Relaxed structures from a DFT study of monolayer SnSe2 on a polar monolayer of α-In2Se3-type In2Te3; 2×2 on √3×√3 cells, rotated by 30°, the polar layer strained to fit

They can include metastable forms, forms that only their symmetry keeps from distorting, and reference structures, such as a clean host or a free molecule. Many lattices were held, and may come from another functional.

A free-standing sheet (2 In and 3 Te atoms), relaxed in r2SCAN+rVV10:
5
Lattice="3.8157 -2.203 0 3.8157 2.203 0 0 0 22" pbc="T T F"
Te 0 0 7.373
In 2.544 0 8.692
Te 2.544 0 11.416
In 5.088 0 13.195
Te 0 0 14.629

A free-standing sheet (2 In and 3 Te atoms), relaxed in rev-vdW-DF2:
5
Lattice="3.8384 -2.2161 0 3.8384 2.2161 0 0 0 22" pbc="T T F"
Te 0 0 7.341
In 2.559 0 8.681
Te 2.559 0 11.433
In 5.118 0 13.207
Te 0 0 14.66

A free-standing sheet (6 In, 8 Se, 4 Sn and 9 Te atoms), loosely relaxed in rev-vdW-DF2:
27
Lattice="6.6483 -3.8384 0 6.6483 3.8384 0 0 0 28" pbc="T T F"
Te 2.222 -1.276 7.044
Te 6.643 -1.276 7.044
Te 4.432 2.553 7.044
In 8.858 -2.555 8.383
In 6.655 1.283 8.383
In 11.08 1.272 8.383
Te 8.844 -2.549 11.14
Te 6.668 1.292 11.14
Te 11.082 1.256 11.14
In 4.432 0 12.839
In 0 0 12.95
In 8.864 0 12.946
Te 2.256 -1.255 14.37
Te 6.608 -1.257 14.37
Te 4.433 2.513 14.37
Se 7.797 -1.951 17.707
Se 4.432 0 17.687
Se 11.088 0.051 17.707
Se 7.708 1.9 17.707
Sn 3.319 -1.913 19.311
Sn 0 0 19.332
Sn 6.646 -0.007 19.311
Sn 3.332 1.921 19.311
Se 5.555 -1.906 20.923
Se 2.22 -0.019 20.923
Se 8.864 0 20.915
Se 5.522 1.925 20.923

A free-standing sheet (6 In, 8 Se, 4 Sn and 9 Te atoms), loosely relaxed in rev-vdW-DF2:
27
Lattice="6.6483 -3.8384 0 6.6483 3.8384 0 0 0 28" pbc="T T F"
Te 0 0 6.986
Te 4.432 0 7.028
Te 8.864 0 6.989
In 6.662 -1.289 8.341
In 11.082 -1.263 8.341
In 8.849 2.552 8.341
Te 2.225 -1.275 11.097
Te 6.64 -1.274 11.097
Te 4.432 2.549 11.097
In 8.83 -2.543 12.868
In 11.084 1.241 12.868
In 6.68 1.301 12.868
Te 4.432 0 14.254
Te 0 0 14.368
Te 8.864 0 14.363
Se 7.765 -1.907 17.718
Se 11.066 0.001 17.718
Se 7.763 1.906 17.718
Se 4.432 0 17.763
Sn 0 0 19.308
Sn 9.971 -1.916 19.353
Sn 6.652 0 19.353
Sn 9.971 1.916 19.353
Se 5.548 -1.93 20.944
Se 2.202 -0.002 20.944
Se 5.546 1.932 20.944
Se 8.864 0 20.956

A free-standing sheet (6 In, 8 Se, 4 Sn and 9 Te atoms), relaxed in r2SCAN+rVV10:
27
Lattice="6.6089 -3.8157 0 6.6089 3.8157 0 0 0 28" pbc="T T F"
Te 8.809 -2.541 7.003
Te 6.613 1.273 7.003
Te 11.014 1.268 7.003
In 0 0 8.324
In 4.406 0 8.316
In 8.812 0 8.326
Te 4.406 0 11.037
Te 0 0 11.051
Te 8.812 0 11.055
In 6.612 -1.274 12.825
In 11.015 -1.269 12.825
In 8.809 2.542 12.825
Te 4.407 -2.529 14.261
Te 2.215 1.263 14.261
Te 6.595 1.266 14.261
Se 7.682 -1.897 17.825
Se 4.406 0 17.808
Se 11.019 -0.03 17.825
Se 7.734 1.927 17.825
Sn 3.309 -1.909 19.401
Sn 0 0 19.417
Sn 6.608 0.005 19.401
Sn 3.301 1.904 19.401
Se 5.497 -1.909 20.987
Se 2.207 0.01 20.987
Se 8.812 0 20.982
Se 5.514 1.899 20.987

A free-standing sheet (6 In, 8 Se, 4 Sn and 9 Te atoms), loosely relaxed in rev-vdW-DF2:
27
Lattice="6.6483 -3.8384 0 6.6483 3.8384 0 0 0 28" pbc="T T F"
Te 2.219 -1.277 6.983
Te 6.645 -1.278 6.983
Te 4.433 2.555 6.983
In 0 0 8.442
In 4.432 0 8.449
In 8.864 0 8.44
Te 8.86 -2.556 10.214
Te 6.653 1.282 10.214
Te 11.08 1.274 10.214
In 8.859 -2.555 12.978
In 6.655 1.282 12.978
In 11.079 1.273 12.978
Te 2.228 -1.271 14.312
Te 6.635 -1.274 14.312
Te 4.434 2.545 14.312
Se 7.786 -1.938 17.778
Se 4.432 0 17.754
Se 11.082 0.035 17.778
Se 7.726 1.903 17.778
Sn 3.319 -1.914 19.382
Sn 0 0 19.401
Sn 6.646 -0.007 19.382
Sn 3.332 1.921 19.382
Se 5.541 -1.907 20.991
Se 2.226 -0.006 20.991
Se 8.864 0 20.984
Se 5.53 1.914 20.991

A free-standing sheet (6 In, 8 Se, 4 Sn and 9 Te atoms), loosely relaxed in rev-vdW-DF2:
27
Lattice="6.6483 -3.8384 0 6.6483 3.8384 0 0 0 28" pbc="T T F"
Te 0 0 6.956
Te 4.432 0 6.974
Te 8.864 0 6.957
In 8.859 -2.556 8.423
In 6.653 1.283 8.423
In 11.081 1.274 8.423
Te 6.656 -1.284 10.194
Te 11.081 -1.271 10.194
Te 8.857 2.555 10.194
In 6.672 -1.294 12.957
In 11.081 -1.251 12.957
In 8.84 2.546 12.957
Te 4.432 0 14.221
Te 0 0 14.324
Te 8.864 0 14.324
Se 7.759 -1.915 17.762
Se 4.432 0 17.801
Se 11.075 0 17.762
Se 7.759 1.915 17.762
Sn 9.971 -1.917 19.394
Sn 0 0 19.361
Sn 6.651 0 19.394
Sn 9.971 1.917 19.394
Se 5.549 -1.934 20.985
Se 2.199 0 20.985
Se 8.864 0 20.995
Se 5.549 1.934 20.985

A free-standing sheet (6 In, 8 Se, 4 Sn and 9 Te atoms), relaxed in r2SCAN+rVV10:
27
Lattice="6.6089 -3.8157 0 6.6089 3.8157 0 0 0 28" pbc="T T F"
Te 8.809 -2.542 6.982
Te 6.612 1.274 6.982
Te 11.015 1.269 6.982
In 6.61 -1.272 8.42
In 11.015 -1.271 8.42
In 8.811 2.543 8.42
Te 0 0 10.206
Te 4.406 0 10.174
Te 8.812 0 10.207
In 0 0 12.938
In 4.406 0 12.898
In 8.812 0 12.939
Te 4.407 -2.521 14.239
Te 2.222 1.26 14.239
Te 6.589 1.261 14.239
Se 7.687 -1.895 17.849
Se 4.406 0 17.833
Se 11.015 -0.027 17.849
Se 7.733 1.921 17.849
Sn 3.309 -1.909 19.427
Sn 0 0 19.441
Sn 6.608 0.004 19.427
Sn 3.302 1.905 19.427
Se 5.497 -1.905 21.01
Se 2.211 0.008 21.01
Se 8.812 0 21.005
Se 5.51 1.897 21.01

A free-standing sheet (6 In, 8 Se, 4 Sn and 9 Te atoms), relaxed in rev-vdW-DF2:
27
Lattice="6.6483 -3.8384 0 6.6483 3.8384 0 0 0 28" pbc="T T F"
Te 8.86 -2.555 7.041
Te 6.654 1.281 7.041
Te 11.079 1.273 7.041
In 0 0 8.381
In 4.432 0 8.373
In 8.864 0 8.387
Te 0 0 11.139
Te 4.432 0 11.121
Te 8.864 0 11.15
In 6.652 -1.283 12.907
In 11.081 -1.274 12.907
In 8.86 2.557 12.907
Te 4.436 -2.537 14.369
Te 2.233 1.266 14.369
Te 6.628 1.272 14.369
Se 7.71 -1.902 17.711
Se 4.432 0 17.689
Se 11.088 -0.049 17.711
Se 7.795 1.95 17.711
Sn 3.332 -1.921 19.314
Sn 0 0 19.337
Sn 6.646 0.008 19.314
Sn 3.319 1.913 19.314
Se 5.523 -1.923 20.927
Se 2.221 0.017 20.927
Se 8.864 0 20.919
Se 5.552 1.906 20.927

A free-standing sheet (6 In, 8 Se, 4 Sn and 9 Te atoms), relaxed in rev-vdW-DF2:
27
Lattice="6.6483 -3.8384 0 6.6483 3.8384 0 0 0 28" pbc="T T F"
Te 8.861 -2.557 6.993
Te 6.651 1.281 6.993
Te 11.081 1.276 6.993
In 6.651 -1.28 8.453
In 11.08 -1.277 8.453
In 8.862 2.557 8.453
Te 0 0 10.238
Te 4.432 0 10.194
Te 8.864 0 10.24
In 4.432 0 12.947
In 0 0 13.004
In 8.864 0 13.006
Te 4.434 -2.528 14.32
Te 2.242 1.262 14.32
Te 6.62 1.265 14.32
Se 4.432 0 17.747
Se 7.722 -1.902 17.766
Se 11.083 -0.038 17.766
Se 7.788 1.94 17.766
Sn 3.331 -1.921 19.37
Sn 0 0 19.389
Sn 6.646 0.007 19.37
Sn 3.319 1.914 19.37
Se 5.528 -1.915 20.979
Se 2.226 0.009 20.979
Se 8.864 0 20.972
Se 5.543 1.906 20.979

A free-standing sheet (2 In and 3 Te atoms), relaxed in optB86b-vdW:
5
Lattice="3.8309 -2.2118 0 3.8309 2.2118 0 0 0 22" pbc="T T F"
Te 0 0 7.343
In 2.554 0 8.684
Te 2.554 0 11.433
In 5.108 0 13.205
Te 0 0 14.658

A free-standing sheet (6 In, 8 Se, 4 Sn and 9 Te atoms), relaxed in optB86b-vdW:
27
Lattice="6.6353 -3.8309 0 6.6353 3.8309 0 0 0 28" pbc="T T F"
Te 8.843 -2.55 7.038
Te 6.641 1.279 7.038
Te 11.057 1.271 7.038
In 0 0 8.38
In 4.424 0 8.372
In 8.847 0 8.385
Te 0 0 11.134
Te 4.424 0 11.117
Te 8.847 0 11.144
In 6.639 -1.28 12.901
In 11.059 -1.272 12.901
In 8.842 2.552 12.901
Te 4.427 -2.533 14.362
Te 2.228 1.264 14.362
Te 6.615 1.269 14.362
Se 7.697 -1.898 17.714
Se 4.424 0 17.692
Se 11.066 -0.047 17.714
Se 7.779 1.945 17.714
Sn 3.326 -1.917 19.318
Sn 0 0 19.339
Sn 6.633 0.008 19.318
Sn 3.312 1.909 19.318
Se 5.514 -1.919 20.93
Se 2.217 0.015 20.93
Se 8.847 0 20.922
Se 5.54 1.903 20.93

A free-standing sheet (6 In, 8 Se, 4 Sn and 9 Te atoms), relaxed in optB86b-vdW:
27
Lattice="6.6353 -3.8309 0 6.6353 3.8309 0 0 0 28" pbc="T T F"
Te 8.844 -2.552 6.995
Te 6.638 1.279 6.995
Te 11.059 1.274 6.995
In 6.638 -1.278 8.454
In 11.058 -1.274 8.454
In 8.845 2.552 8.454
Te 0 0 10.237
Te 4.424 0 10.193
Te 8.847 0 10.239
In 4.424 0 12.943
In 0 0 12.999
In 8.847 0 13.002
Te 4.425 -2.523 14.317
Te 2.238 1.26 14.317
Te 6.607 1.263 14.317
Se 4.424 0 17.745
Se 7.707 -1.898 17.764
Se 11.061 -0.038 17.764
Se 7.773 1.936 17.764
Sn 3.325 -1.917 19.369
Sn 0 0 19.387
Sn 6.633 0.007 19.369
Sn 3.312 1.91 19.369
Se 5.517 -1.912 20.978
Se 2.221 0.009 20.978
Se 8.847 0 20.971
Se 5.532 1.903 20.978
